First-principles data

DFT-HSE06 run on tetragonal Li5CuO2S (#123) finished: calculated bandgap = 3.67 eV
DFT-r2SCAN run on K2PbF4 (Pbam) finished: calculated bandgap = 4.22 eV